Simulation summary

At the DFT-PBEsol level, Si(111) terminated with 2/3 I and 1/3 H (remark: counted from the hydrogen-terminated face) shows an added surface stress of -0.498 N/m.